Crystal & Symmetry & System & Method & Remark & ΔE_sub [eV] \\
\hline
orthorhombic PtRh2Zr5 & No. 69 & silver replacing rhodium (Ag_Rh), 1 in 8 & HSE & - & 2.2 \\
rhombohedral TlLiNa2Cl6 & No. 146 & lead replacing sodium (Pb_Na) (site 1 of 2), 1 in 6 & GGA-PBEsol & - & 1.6 \\
tetragonal Al4Ta2Sc & No. 139 & tungsten replacing scandium (W_Sc), 1 in 4 & r²SCAN+rVV10 & doubtful: it includes the strain energy of another functional's geometry & 2.8 \\
tetragonal LaGe2TaO8 & No. 82 & aluminum replacing germanium (Al_Ge) (site 1 of 2), 1 in 4 & TM & doubtful: it includes the strain energy of another functional's geometry & -1.2 \\
Sc8As4S3 & C2/m & Zr substituting for Sc (next to 2 As and 3 S), 1 in 16 & HSE & - & 0.7 \\
rhombohedral Co7Mo2WNb3 & No. 160 & vanadium replacing molybdenum (8-fold site), 1 in 8 & r²SCAN & doubtful: it includes the strain energy of another functional's geometry & -0.3 \\
tetragonal Ir2TaTi & No. 123 & molybdenum replacing tantalum (Mo_Ta), 1 in 8 & MACE-MPA-0 (machine-learned potential) & - & 0.6 \\
orthorhombic dicalcium cuprate & No. 71 & cadmium replacing calcium (Cd_Ca), 1 in 10 & r²SCAN+SOC & doubtful: it includes the strain energy of another functional's geometry & 4.3 \\
monoclinic Al12Mo3Ti & No. 8 & niobium replacing molybdenum (Nb_Mo) (site 1 of 3), 1 in 6 & r²SCAN & - & -0.2 \\
V10Si6C & P-31m & Ta substituting for V (site 3 of 3), 1 in 20 & optB88-vdW & doubtful: it includes the strain energy of another functional's geometry & -0.2 \\
cubic FeBaO3 & - & lutetium replacing barium (Lu_Ba), 1 in 8 & HSE & doubtful: it includes the strain energy of another functional's geometry & -2.6 \\
orthorhombic ordered ZnS0.25Se0.5Te0.25 & No. 38 & aluminum replacing zinc (Al_Zn) (next to 2 Se and 2 Te), 1 in 16 & r²SCAN-L & doubtful: it includes the strain energy of another functional's geometry & 0.8 \\
orthorhombic Ga3PtZr4 & No. 25 & gold replacing platinum (Au_Pt), 1 in 4 & r²SCAN+SOC & doubtful: it includes the strain energy of another functional's geometry & 1.0 \\
hexagonal Fe2CuAgO4 & No. 187 & gold replacing silver (Au_Ag), 1 in 4 & r²SCAN & - & 0.1 \\
tetragonal SnCu2Au2 & No. 107 & cadmium replacing gold (Cd_Au) (10-fold site), 1 in 10 & r²SCAN+SOC & - & 0.2 \\
rhombohedral SnAu4Ca3 & No. 166 & indium replacing gold (In_Au) (14-fold site), 1 in 16 & r²SCAN+SOC & doubtful: it includes the strain energy of another functional's geometry & 0.6 \\
silicon-III & - & cadmium substitutional (Cd_Si), 1 in 64 & LDA & doubtful: it includes the strain energy of another functional's geometry & 1.1 \\
hcp Al & P63/mmc & Au substituting for Al, 1 in 36 & WC & doubtful: it includes the strain energy of another functional's geometry & -0.6 \\
orthorhombic Zn3Cs2S4 & No. 72 & gallium replacing zinc (Ga_Zn) (site 2 of 2), 1 in 12 & r²SCAN & - & 1.6 \\
orthorhombic Ga2Zr5Sb & No. 69 & germanium replacing antimony (Ge_Sb), 1 in 4 & HSE & - & 0.5 \\
InGa5Al2N8 & C222 & O substituting for N (next to 1 Al, 2 Ga and 1 In), 1 in 16 & HSE & doubtful: it includes the strain energy of another functional's geometry & -0.8 \\
keithconnite (Pd20Te7) & - & bismuth replacing palladium (Bi_Pd) (site 3 of 4), 1 in 20 & SG4 & doubtful: it includes the strain energy of another functional's geometry & 0.7 \\
tetragonal Pd5LaCaP2 & No. 123 & strontium replacing calcium (Sr_Ca), 1 in 4 & PET-OMAD-S (machine-learned potential) & - & 0.7 \\
monoclinic Ag3Au8Sr & No. 8 & zinc replacing silver (Zn_Ag) (next to 3 Ag, 12 Au and 1 Sr), 1 in 9 & optPBE-vdW & doubtful: it includes the strain energy of another functional's geometry & 0.1 \\
orthorhombic LaInO3 & Pnma & Y substituting for In, 1 in 8 & optB86b-vdW & doubtful: it includes the strain energy of another functional's geometry & -5.0 \\
B2 rhodium aluminide & - & platinum replacing rhodium (Pt_Rh), 1 in 16 & GGA-PBEsol & - & 0.5 \\
rhombohedral ordered Cd0.75Hg0.25S0.5Te0.5 & No. 160 & phosphorus replacing tellurium (P_Te) (next to 1 Cd and 3 Hg), 1 in 8 & LDA & doubtful: it includes the strain energy of another functional's geometry & 0.7 \\
triclinic BiSb2GaTe6 & No. 1 & selenium replacing tellurium (Se_Te) (site 2 of 6), 1 in 18 & r²SCAN+rVV10 & doubtful: the cells may differ in a second way, such as a distortion that only some of them made, so their differences needn't come from the stated change & -0.7 \\
tetragonal CdPd5P & No. 123 & arsenic replacing phosphorus (As_P), 1 in 4 & r²SCAN+SOC & - & 0.6 \\
β-Pt3Nb & - & silver replacing niobium (Ag_Nb) (site 2 of 2), 1 in 8 & PET-OMat-S (machine-learned potential) & - & 2.5 \\
1T-hafnium ditelluride & No. 164 & silver replacing hafnium (Ag_Hf), 1 in 9 & MACE-MPA-0 (machine-learned potential) & doubtful: it includes the strain energy of another functional's geometry & 3.3 \\
trigonal GaB2P3 & No. 156 & zinc replacing gallium (Zn_Ga) (site 1 of 2), 1 in 8 & LDA & doubtful: it includes the strain energy of another functional's geometry & -0.4 \\